Computed values

With rVV10, we obtain for trigonal V₂CrS₆ (space group P3̄1m) a net magnetic moment μ of 0.14 μ_B/atom.
With HSE06, we obtain for MnPd2Pb (space group Fm-3m) a net magnetic moment μ of 1.16 μ_B/atom.